First-principles data

Within the mean of r2SCAN and BEEF-vdW, atomic oxygen on a +1% strained Mo(110) surface is found to have an adsorption energy ΔE_O at θ = 1/4 ML of -4.29 eV, an O adsorption energy (θ = 1/4 → 1/2 ML) of -3.99 eV, an O adsorption energy (θ = 1/2 → 1 ML) of -3.46 eV, a work function at 1/4 ML relative to the clean surface of 0.03 eV, a perpendicular stretch frequency ν_⊥ of O adatoms at 1/4 ML of 474 cm^-1 and an energy change on swapping the surface and subsurface layers under oxygen of 0.00 eV per atom.
the O-doped Cu Σ5(210) grain boundary (interstitial site 2, 2× cell) was studied in PET-MAD (a learned potential), where its segregation energy normalized by the number of defects equals -1.02 eV, its γ_GB equals 0.4 J/m^2 and its GB excess volume equals 0.600 Å.
P replacing Si at site 3, coordinated by 5 Ti and 2 Ge, in the amorphous layer of an a-Ti₀.₆₂(Si,Ge)0.38/Si₀.₅Ge₀.₅ contact (sample 1) was studied in HSE06 with spin–orbit coupling, where its segregation energy relative to the bulk equals -1.42 eV and its electron barrier height shift equals -0.084 eV.
atomic oxygen on a -1% strained Ta(110) surface was studied in the mean of r2SCAN and BEEF-vdW, where its adsorption energy ΔE_O at θ = 1/4 ML equals -4.98 eV, its O adsorption energy (θ = 1/4 → 1/2 ML) equals -4.80 eV, its O adsorption energy (θ = 1/2 → 1 ML) equals -3.97 eV, its perpendicular stretch frequency ν_⊥ of O adatoms at 1/4 ML equals 480 cm^-1 and its energy change on swapping the surface and subsurface layers under oxygen equals 0.00 eV per atom.
Σ9(114) Mo with C_i at GB site 1 was studied in r2SCAN meta-GGA, where its GB excess volume equals 0.436 Å and its specific resistance equals 1.107 fΩ m².
Within a tunnelling model on HSE06 with spin–orbit coupling, Ga for Si in plane 2 (site 1, with 4 Si as neighbours) at a contact of amorphous Ti0.33Si0.67 on Si, sample 2 is found to have a log10(contact resistivity in ohm-cm²) of -8.94.
a Σ11(113) grain boundary in Co with N in hole 1, in a 2-fold cell was studied in r2SCAN (our DFT code, mesh ang: 32), where its segregation energy normalized by the number of defects equals -0.66 eV and its γ_GB equals 0.0500 J/m^2.
Within LDA (Quantum ESPRESSO, on a learned potential's structure), a (101̄2) GB in Ru with C inserted in interstice 1 is found to have a segregation energy normalized by the number of defects of -0.14 eV and a γ_GB of 0.96 J/m^2.
Within r2SCAN (VASP, relaxed, arrangements: 3), S hopping along O-Si⁴⁺-O in amorphous SiO2 with an oxygen vacancy (around 128: Si-O-Si 166° and 131°) is found to have a reaction energy ΔE for the diffusion step of -0.240 eV.
O adsorbed on monolayer Tc on Ru/Rh(111) was studied in the mean of r2SCAN and BEEF-vdW, where its adsorption energy ΔE_O at θ = 1/4 ML equals -3.72 eV, its O adsorption energy (θ = 1/4 → 1/2 ML) equals -3.36 eV and its energy change on swapping the surface and subsurface layers under oxygen equals 0.22 eV per atom.
Within PET-MAD (a learned potential), P hopping along O-Ge(for Si⁴⁺)-O at a Si(001)/SiO2 interface, model A (around 32: Si-O-Si 167° and 165°) is found to have a reaction energy ΔE for the diffusion step of 0.210 eV and an E_mig of 0.56 eV.
Within r2SCAN (VASP, relaxed), P_Si at the a-Co₀.₅₀Si₀.₅₀/Si contact (sample 1, plane 2, site 2, neighbours: 1 Co, 4 Si) is found to have a segregation energy relative to the bulk of -0.77 eV, an electron barrier height shift of -0.140 eV and a dopant-induced volume change ΔV of -0.851 Å³.
a single silicon diffusion step along the O–Si⁴⁺–O linkage in model C of the Si(110)–SiO₂ boundary subjected to +3.2% strain (around site 1, Si–O–Si = 123° and 144°) was studied in r2SCAN (CP2K, relaxed, arrangements: 3), where its E_form vs. the atom in crystalline Si equals 3.34 eV.
Within r2SCAN meta-GGA, W Σ3(110) twist GB with P_i at site 1 is found to have a GB excess volume of 0.606 Å and a specific resistance of 1.840 fΩ m².
Within r2SCAN (CP2K, relaxed, mesh: 1, repeats: 2x1x1), lithium migrating across the O–Si(IV)–O unit around site 21 at a thick interface between Si(001) and SiO₂ (model D, total charge +1, 135° and 130° Si–O–Si bridges) is found to have a formation energy referenced to the atom in crystalline Si and the host in the same charge state of -2.58 eV.
the Mo Σ11(332) GB with O substituted at its most open site was studied in r2SCAN meta-GGA, where its segregation energy normalized by the number of defects equals -0.754 eV, its γ_GB equals 1.42 J/m^2, its GB excess volume equals 0.979 Å and its specific resistance equals 0.944 fΩ m².
Within the mean of r2SCAN and BEEF-vdW, the oxygen adlayer formed by 30 langmuirs of O₂ at 200 K on Ru(0001) strained by +2% is found to have a differential E_ads(O) at final coverage of -1.63 eV and an average adsorption energy E_ads per oxygen adatom of -2.38 eV.
Within r2SCAN (our DFT code), O on the Cu(111)-supported Ir monolayer with an interlayer of Pd (slab strained by +4.2%) is found to have an adsorption energy ΔE_O at θ = 1/4 ML of -2.14 eV and a work function at 1/4 ML relative to the clean surface of 0.24 eV.
a (112̄2) GB in Ru with S inserted in interstice 1 was studied in LDA (VASP, on a learned potential's structure, mesh ang: 32), where its segregation energy normalized by the number of defects equals -0.85 eV.
Within BEEF-vdW (VASP, free layers: 2, k points: 12, layers: 4, spin orbit: False), atomic oxygen on a Re monolayer on Tc/Re(0001) is found to have an adsorption energy ΔE_O at θ = 1/4 ML of -3.43 eV and a perpendicular stretch frequency ν_⊥ of O adatoms at 1/4 ML of 519 cm^-1.
Within HSE06 with spin–orbit coupling, C for Si in the film (site 12, with 4 Ti and 4 Si as neighbours) at a contact of amorphous Ti0.33Si0.67 on Si, sample 1 is found to have a segregation energy relative to the bulk of -0.26 eV and an electron barrier height shift of 0.078 eV.
O adsorbed on monolayer Pd on Ru/Ir(111) was studied in HSE06 (VASP, free layers: 2, k points: 12, layers: 4), where its adsorption energy ΔE_O at θ = 1/4 ML equals -0.44 eV, its O adsorption energy (θ = 1/4 → 1/2 ML) equals 0.02 eV and its work function at 1/4 ML relative to the clean surface equals 1.31 eV.
a Σ19(331) boundary in iridium with the atom at its large-volume site removed was studied in r2SCAN meta-GGA, where its GB excess volume equals 0.322 Å and its specific resistance equals 0.646 fΩ m².
H₃Si-SH bond activation by insertion of SiH(NH₂) was studied in CCSD(T) (PySCF, basis: cc-pV(T+d)Z), where its energy of reaction equals -153.78 kJ/mol.